DFT results

With r²SCAN with a full core hole, we obtain for an O atom (neighbours Ga at 1.94 Å (which has 5 O), Zn at 2.02 Å (4 O), In at 2.11 Å (5 O), Zn at 2.27 Å (5 O)) in a-InGaZnO$_4$ at a low density of 5.53 g/cm³ (pristine, quenched model 4, 1 eV broadening, energies calibrated against the measured ZnO peak) (remark: such values missed their lab check; a learned potential made the glass) an oxygen K-edge XAS onset (0.25 Mb cross-section threshold) of 531.72 eV, an E$_{centroid}$ (O K-edge XAS, 528–548 eV) of 538.46 eV, an O K-edge XAS peak position (1st of 3 peaks) of 533.3 eV, a photon energy of O K-edge absorption peak 2 of 3 of 536.1 eV and an O K-edge photoabsorption peak location (no. 3 of 3) of 542.1 eV.